Computed values

## cubic Ag3Pt (space group Pm-3m), substitutional magnesium impurity at the silver site, 1 in 24
PET-OMat-S (machine-learned potential) results
substitution energy: -1.44 eV

## L12 Co3V, substitutional arsenic impurity at the cobalt site, 1 in 24
HSE06 hybrid DFT results
substitution energy: -0.99 eV

## Nb3Au2 (space group I4/mmm), Pt substituting for Nb (next to 2 Au and 12 Nb), 1 in 15
PET-OMat-S (machine-learned potential) results
substitution energy: 0.06 eV

## CuMoO4-III (space group P-1), Sb substituting for Cu, 1 in 4
BEEF-vdW results
remark: not the ground state; doubtful: it includes the strain energy of another functional's geometry
substitution energy: -1.80 eV

## tetragonal MoNb6Ru (space group I4/mmm), substitutional gold impurity at the ruthenium site, 1 in 4
HSE06 hybrid DFT results
substitution energy: 1.35 eV

## triclinic Ag2AsO6V (space group P-1), substitutional germanium impurity at the arsenic site, 1 in 4
HSE06 hybrid DFT results
remark: doubtful: it includes the strain energy of another functional's geometry
substitution energy: 0.80 eV

## Hf2ZnC (space group P63/mmc), P substituting for C, 1 in 8
r2SCAN meta-GGA results
remark: doubtful
substitution energy: 0.64 eV

## hexagonal Mn3Sn (space group P63/mmc), substitutional lutetium impurity at the manganese site, 1 in 18
r2SCAN meta-GGA results
remark: doubtful
substitution energy: -0.34 eV

## tetragonal In9Mg2Sn (space group P4/mmm), substitutional aluminum impurity at the magnesium site, 1 in 4
r2SCAN meta-GGA results
substitution energy: 0.84 eV

## Ta4Cr3 (space group Cmmm), V substituting for Ta (15-fold site), 1 in 16
r2SCAN meta-GGA results
substitution energy: 0.60 eV

## Br2SeSr2, substitutional tellurium impurity at the bromine site in a sheet, 1 in 14
r2SCAN meta-GGA results
substitution energy: 3.21 eV

## tetragonal CoFe9MnPt (space group P4mm), substitutional aluminum impurity at the iron site (site 2 of 6), 1 in 18
r2SCAN+rVV10 results
remark: doubtful: it includes the strain energy of another functional's geometry
substitution energy: -0.35 eV

## LaRhSn2 (space group C2/m), Ba substituting for La (14-fold site), 1 in 8
HSE06 hybrid DFT results
substitution energy: 0.97 eV

## Cr3Ge (space group Pm-3n), Ag substituting for Cr, 1 in 24
N12 results
remark: doubtful: it includes the strain energy of another functional's geometry
substitution energy: 3.03 eV

## gray arsenic, substitutional silicon, 1 in 54
r2SCAN+D3(BJ) results
remark: doubtful
substitution energy: 0.04 eV

## monoclinic ordered InP0.4As0.2Sb0.4 (space group Cm), substitutional oxygen impurity at the phosphorus site, 1 in 6
WC results
remark: doubtful: it includes the strain energy of another functional's geometry
substitution energy: -0.88 eV

## alpha-zinc orthovanadate, substitutional bismuth impurity at the vanadium site, 1 in 4
SCAN+rVV10 results
remark: doubtful: it includes the strain energy of another functional's geometry
substitution energy: 7.36 eV

## tetragonal Ba2Nb5O9 (space group P4/mmm), substitutional calcium impurity at the barium site, 1 in 4
r2SCAN meta-GGA results
substitution energy: 0.93 eV

## orthorhombic As3Sc4Te (space group Cmmm), substitutional iodine impurity at the tellurium site, 1 in 4
r2SCAN meta-GGA results
substitution energy: 0.92 eV

## tetragonal CuN2P (space group I-42d), substitutional scandium impurity at the copper site, 1 in 8
SevenNet-l3i5+D3(BJ) (machine-learned potential) results
substitution energy: -2.89 eV

## cubic CoNb3 (space group Pm-3n), substitutional iridium impurity at the cobalt site, 1 in 8
DFT (PBEsol) results
substitution energy: -1.38 eV

## tetragonal Mg2Pd5Y (space group I4/mmm), substitutional indium impurity at the magnesium site, 1 in 8
rMS-RPBEl results
remark: doubtful: it includes the strain energy of another functional's geometry
substitution energy: 0.05 eV

## rhombohedral CN2Nb3 (space group R32), substitutional hafnium impurity at the niobium site (site 1 of 2), 1 in 24
PET-OMat-S (machine-learned potential) results
substitution energy: -1.26 eV

## rhombohedral AlCTi3 (space group R-3m), substitutional cadmium impurity at the titanium site, 1 in 21
MACE-MPA-0 (machine-learned potential) results
substitution energy: 2.62 eV